Simulation summary

Crystal, System, Theory, Remark, "E_bind (>0 if bound) with respect to 2 separate H_i at 5.0 Å inside a-HfO₂, E_F at the a-HfO₂ conduction-band minimum [eV]"
single oxygen vacancy with 2 extra H near the amorphous HfO₂/amorphous SiO₂ heterointerface (model 2), "1.0 Å deep in a-HfO₂, measured from interface 1", DFT-r2SCAN, one site in one model; not checked against measurements, -0.22